| Compound | Space group | Functional | Relative total energy (P-4m2 phase taken as zero) [meV atom⁻¹] |
|---|---|---|---|
| M'-YTaO<sub>4</sub> | No. 13 | PBE | -234.6 |